Computed values

Within one-shot HSE06 on r²SCAN+rVV10 orbitals and geometries, a free-standing (010) film of 3 cation layers cut from brookite (Pbca) TiO2 (indexed on a 9.2 × 5.4 × 5.1 Å cell, bare) (remark: not checked against measurements; these methods wrongly put other TiO2 phases below rutile) is found to have an energy relative to the bulk rutile (P42/mnm) phase of 385.3 meV per cation and an energy of the crystal that it was cut from relative to the bulk rutile (P42/mnm) phase of -42.7 meV per cation.